Calculated properties

crystal & symmetry & case & method & remark & result & observed \\
\hline
Ta$_6$Nb & R-3 & - & BEEF-vdW & - & cell volume per atom 18.3 Å3/atom & - \\
Cs$_2$RbKS$_2$ & P-4m2 & - & r2SCAN & - & maximum phonon frequency at Γ (simulation cell) 178.7 cm⁻¹; mixing enthalpy with respect to P-4m2 Rb$_3$KS$_2$ and P-4m2 Cs$_3$KS$_2$ 11.13 meV/atom & - \\
MoPt & Pmma & -0.5% strain applied along the [001] axis & PET-MAD-S 1.6 (machine-learned potential) & - & cell volume per atom 15.1 Å3/atom & - \\
Cd$_2$SeTe & Pmmn & - & PBEsol & - & D(E) averaged from about 0.2 eV below to about 0.2 eV above E$_F$ 0.302 states/eV per atom & - \\
RhCu$_2$Al$_3$ & P-3m1 & - & HSE06 & - & ΔH$_f$ -0.62 eV per atom & - \\
CuIn2PSe2 & I-4m2 & - & PBEsol & - & modulus of rigidity (Hill average) 25.35 GPa; VRH-averaged elastic modulus E 67.20 GPa; elastic stiffness constant C$_{11}$ 106.4 GPa; elastic stiffness constant C$_{12}$ 33.60 GPa; elastic stiffness constant C$_{13}$ 53.43 GPa; elastic stiffness constant C$_{33}$ 83.72 GPa & - \\
Cd$_3$HgZn$_3$S$_7$ & R3m & - & HSE06 & - & theoretical smallest valence-to-conduction band gap at the same k-point 1.667 eV & - \\
Cd$_3$Zn$_2$Se$_2$Te$_3$ & R3m & - & MACE-MPA-0+D3(BJ) (machine-learned potential) & - & cell volume per atom 29.9 Å3/atom & - \\
CdInGaSiO$_6$ & R3 & - & MACE-MPA-0 (machine-learned potential) & - & cell volume per atom 11.1 Å3/atom & - \\
Nb$_2$CoNi$_5$ & C222 & - & MACE-MPA-0 (machine-learned potential) & - & modulus of rigidity (Hill average) 105.3 GPa; VRH-averaged elastic modulus E 273.2 GPa; maximum phonon frequency at Γ (simulation cell) 244.6 cm⁻¹; mixing enthalpy with respect to I4/mmm NbCo$_3$ and I4/mmm NbNi$_3$ -0.388 meV/atom; ν$_H$ 0.297; longitudinal acoustic velocity (polycrystalline average) 6.391 km s⁻¹ & - \\
Ag$_2$TaPO$_6$ & P-1 & - & r2SCAN & - & hole eff. mass (directional harmonic avg.) 2.701 m_0; maximum phonon frequency at Γ (simulation cell) 1092 cm⁻¹ & - \\
TiZrGe & P4/nmm & - & HSE06 & doubtful: the average over energy may be far from the value at the Fermi level itself, and can even change the other way & D(E) averaged from about 0.2 eV below to about 0.2 eV above E$_F$ 0.594 states/eV per atom & - \\
TaW$_2$MoP$_4$ & Amm2 & - & r2SCAN+SOC & - & ΔH$_f$ -0.63 eV per atom & - \\
HfScZnGa & F-43m & - & PBEsol & - & B$_0$ 105 GPa & - \\
Rb$_2$PbCd$_2$Se$_4$ & C2/m & +1% strain applied along the [010] axis & r2SCAN & - & a-axis length 16.59 Å; cell length b 4.447 Å; unit-cell edge length c 8.214 Å; ρ 5.338 g/cc; mean NN distance 2.886 Å; distance from cadmium to the closest atom in its first coordination shell 2.583 Å & - \\
Ag$_2$SiS$_3$ & C2/c & - & HSE06 & - & theoretical band-gap energy 1.99 eV & - \\
Ta2Nb2C3 & R3m & - & r2SCAN & - & cell volume per atom 12.4 Å3/atom & - \\
CeOsSi3 & I4mm & - & PBEsol & without LO-TO splitting & highest optical phonon frequency at Γ 423 cm⁻¹ & - \\
BaCaMg & I4mm & (110)-plane biaxial strain: +2% & HSE06 & - & theoretical band-gap energy 0.00 eV & - \\
Na$_2$N$_2$Cl & C2/m & - & PET-MAD-S 1.6 (machine-learned potential) & - & maximum phonon frequency at Γ (simulation cell) 1956 cm⁻¹ & - \\
Cu3Au-type VPt$_3$ & - & -2% strain applied along the [111] axis & r2SCAN & without LO-TO splitting & highest optical phonon frequency at Γ 206 cm⁻¹ & - \\
V$_2$Au & C2/m & - & LDA & - & theoretical band-gap energy 0.00 eV & - \\
Sr$_2$ScNbO$_6$ & R-3 & - & r2SCAN & - & cell volume per atom 13.1 Å3/atom & - \\
RuCu$_5$ & R32 & - & optB88-vdW & - & theoretical band-gap energy 0.00 eV & - \\
MnPd$_2$PtO$_6$ & Cmmm & - & HSE06 & - & ΔH$_f$ -0.73 eV per atom & - \\
SrBiBS$_4$ & C2/m & (100)-plane biaxial strain: -1.2% & DD-r2SCANH & - & theoretical band-gap energy 2.85 eV & - \\
RuPt2Li & P4/mmm & - & r2SCAN & - & ρ 14.54 g/cc; mean NN distance 2.697 Å; a-axis length 2.716 Å; unit-cell edge length c 7.713 Å; Li-site bond length averaged over the 12 nearest neighbours 2.740 Å & - \\
calcium titanate-type magnesium aluminum oxide & - & +1% strain applied along the [001] axis & HSE06 & - & theoretical band-gap energy 7.03 eV & - \\
NiCuP$_2$ & P-3m1 & - & PBEsol+DMFT & - & long-time d-shell moment in the paramagnet (maximum over sites) 0.033 Bohr magnetons; largest instantaneous d-shell moment m$_{inst}$ 1.010 Bohr magnetons; quasiparticle mass enhancement 1/Z 1.055 & - \\
ordered Rb$_{0.5}$Li$_{2.5}$Bi & #156 & - & PBEsol+D3(BJ) & - & lowest zone-center optical phonon frequency (negative if imaginary) 27.84 cm⁻¹ & - \\
Co2FeSi & Fm-3m & -2.4% uniaxial strain along [001] & HSEsol & - & magnetic moment 1.50 μ_B/atom & unstrained Co2FeSi (L2_1 Heusler, Fm-3m): saturation moment per atom = 1.5 μB \\
Rb$_3$ClBr$_2$ & P-3m1 & at 0.5 GPa & r2SCAN & - & lowest zone-center optical phonon frequency (negative if imaginary) 52.01 cm⁻¹; average high-frequency dielectric constant 2.394; zero-frequency electronic refractive index (directional average) 1.547; Δn (n$_e$ − n$_o$) -0.001 & - \\